First-principles data

compound & case & method & remark & result \\
\hline
CO adsorbed on Al/Ru-terminated RuAl(110) & in-plane cell area 1.01 nm² & RPBE//rev-vdW-DF2 & not checked against measurements; a forced packing, past saturation & mean adsorption energy per adsorbate (negative if bound) (13.8 per nm²) -0.85 eV; mean adsorption energy per adsorbate (negative if bound) (15.8 per nm²) -0.41 eV \\
NO adlayer on the Al/Cu-terminated (001) surface of η2-CuAl (axis setting b < c < a) & in-plane cell area 1.23 nm² & RPBE//rev-vdW-DF2 & not checked against measurements; the surface itself rearranges & mean adsorption energy per adsorbate (negative if bound) (4.1 per nm²) -1.81 eV \\
NH3 adlayer on Al-terminated D0_23 ZrAl3(110) & in-plane cell area 1.47 nm² & rev-vdW-DF2 & not checked against measurements & mean adsorption energy per adsorbate (negative if bound) (0.7 per nm²) -0.93 eV; mean adsorption energy per adsorbate (negative if bound) (2.7 per nm²) -0.78 eV; mean adsorption energy per adsorbate (negative if bound) (4.1 per nm²) -0.70 eV; mean adsorption energy per adsorbate (negative if bound) (5.4 per nm²) -0.58 eV; mean adsorption energy per adsorbate (negative if bound) (6.1 per nm²) -0.54 eV \\
an adlayer of CO on Ir(100) & 1.19 nm² cell & optB88-vdW//rev-vdW-DF2 & a forced packing, past saturation & mean adsorption energy per adsorbate (negative if bound) (15.1 per nm²) -1.51 eV; mean adsorption energy per adsorbate (negative if bound) (16.8 per nm²) -1.18 eV \\
adlayer of chd on Rh(100) & 1.16 nm² cell, chd: 1,3-cyclohexadiene & r²SCAN+rVV10//rev-vdW-DF2 & not checked against measurements & mean adsorption energy per adsorbate (negative if bound) (0.9 per nm²) -3.12 eV; mean adsorption energy per adsorbate (negative if bound) (1.7 per nm²) -3.02 eV; mean adsorption energy per adsorbate (negative if bound) (3.4 per nm²) -2.38 eV \\